First-principles data

| formula | case | functional | remark | result |
|---|---|---|---|---|
| polar Pca2_1 HfO2(001) slab between the Ti faces of two TiN(111) electrodes shorted together | 8 cation planes thick, rock-salt TiN strained to fit the film, abrupt single-domain model, polarization counted from cubic fluorite, with 1 O added for each outermost cation at its top interface, polarized toward the top interface, planes counted from the interface that the polarization points away from | r²SCAN+rVV10 | not checked against measurements | density of states at the Fermi level in cation plane 1 0.24 per eV per cation; density of states at the Fermi level in cation plane 2 0.011 per eV per cation; density of states at the Fermi level in cation plane 3 0.0013 per eV per cation; density of states at the Fermi level in cation plane 4 0.00012 per eV per cation; density of states at the Fermi level in cation plane 5 8.2e-05 per eV per cation; density of states at the Fermi level in cation plane 6 0.00085 per eV per cation |
| polar Pca2_1 Hf0.5Zr0.5O2(001) slab between the O faces of two IrO2(100) electrodes shorted together | 8 cation planes thick, ordered alloy, rutile IrO2 strained to fit the film, abrupt single-domain model, polarization counted from cubic fluorite, with 1/2 N added for each outermost cation at its top interface, polarized away from the top interface, planes counted from the interface that the polarization points away from | r²SCAN+rVV10 | not checked against measurements; an electrode reconstructed | density of states at the Fermi level in cation plane 1 0.040 per eV per cation; density of states at the Fermi level in cation plane 2 0.0018 per eV per cation; density of states at the Fermi level in cation plane 3 0.00012 per eV per cation; density of states at the Fermi level in cation plane 4 9.7e-06 per eV per cation; density of states at the Fermi level in cation plane 5 1.3e-05 per eV per cation; density of states at the Fermi level in cation plane 6 0.00015 per eV per cation |
| shorted capacitor of tetragonal (P42/nmc) HfO2 (100) between O-ended IrO2(100) electrodes | 8 cation planes thick, clamped to the polar phase's lattice, pseudocubic indices, fourfold axis in the plane along the polar phase's long axis, rutile IrO2 strained to fit the film, abrupt single-domain model, planes counted from an interface, mean of both sides | r²SCAN+rVV10 | not checked against measurements; the electrode is strained by up to 5.1%; the film didn't stay uniform, so its phase and any polarization are only the starting ones; an electrode reconstructed | density of states at the Fermi level in cation plane 1 0.046 per eV per cation; density of states at the Fermi level in cation plane 2 0.0030 per eV per cation; density of states at the Fermi level in cation plane 3 0.00027 per eV per cation; density of states at the Fermi level in cation plane 4 2.5e-05 per eV per cation |
| MFM capacitor at V = 0 (film: Pca21 Hf0.5Zr0.5O2 (001), both electrodes: W (110)) | 8 cation planes thick, ordered alloy, bcc W strained to fit the film, abrupt single-domain model, polarization counted from cubic fluorite, with Ta in place of the metal of the electrode's first plane at its top interface, polarized away from the top interface, planes counted from the interface that the polarization points away from | r²SCAN+rVV10 | not checked against measurements | density of states at the Fermi level in cation plane 1 0.12 per eV per cation; density of states at the Fermi level in cation plane 2 0.0071 per eV per cation; density of states at the Fermi level in cation plane 3 0.00041 per eV per cation; density of states at the Fermi level in cation plane 4 3.4e-05 per eV per cation; density of states at the Fermi level in cation plane 5 4.9e-05 per eV per cation; density of states at the Fermi level in cation plane 6 0.00056 per eV per cation |